Calculated properties

PBEsol on rescaled r2SCAN geometries predicts that cleavage through a sheet of Ir on Ti sites in the (100) plane of TiN [Fm-3m] (2.79 Ir per nm² or 1 per 4 primitive cells of the plane, neutral cell, cut between atomic planes 2.12 Å apart, with Ti and N outermost on both sides) (remark: not checked against measurements; may be of another magnetic state; may depend on the slab's thickness) has a segregation energy per Ir atom from the bulk to the relaxed fracture surface (negative for an embrittler) of -1.15 eV, a relative change in relaxed cleavage energy compared with the pristine crystal of -17.5 % and a relaxed cleavage energy (sum over both faces) of 2.46 J/m^2.

PBEsol on rescaled r2SCAN geometries gives (111) cleavage through a layer of substitutional Ir on Rh sites in Rh (rhodium) [Fm-3m] (Ir areal density 4.0 nm⁻², i.e. 1 per 4 in-plane primitive cells, uncharged cell, interlayer spacing 2.19 Å at the cut) (remark: the same calculation in r2SCAN missed its lab check) a segregation energy per Ir atom from the bulk to the relaxed fracture surface (negative for an embrittler) of 0.11 eV and a relative change in relaxed cleavage energy compared with the pristine crystal of 1.4 %.

r2SCAN+rVV10 on r2SCAN geometries predicts that (001) cleavage through a layer of substitutional Ir on Mo sites in MoSi2 (molybdenum disilicide) [I4/mmm] (C11b-type structure, Ir coverage 2.44 nm⁻² (1 per 4 in-plane primitive cells), neutral supercell, cut across a 1.33 Å interplanar gap, both faces Si-terminated) (remark: not checked against measurements) has a segregation energy per Ir atom from the bulk to the relaxed fracture surface (negative for an embrittler) of -1.49 eV, a relative change in relaxed cleavage energy compared with the pristine crystal of -10.7 % and a relaxed cleavage energy (sum over both faces) of 4.89 J/m^2.